DFT results

When a sheet of NbTiS4 is calculated with MACE-MPA-0 (machine-learned potential) (remark: without LO-TO splitting), the ω_max(Γ) is 342 cm⁻¹.
We ran SevenNet-l3i5 (machine-learned potential) on Heusler Ru2FeSn and found that its frequency of the lowest Γ-point optical mode (negative values denote imaginary frequencies) is 125.8 cm⁻¹.
When BaPbTi2O6 in Pmm2 (+4.5% shear strain between [001] and [010]) is calculated with DFT-PBE (remark: doubtful), the conduction-band effective mass is 0.75 m_e.
When In2AlP2Sb in No. 44 (biaxial ε∥ = -2%, (001) plane) is calculated with DFT-PBEsol, the volume per atom is 25.8 Å3/atom.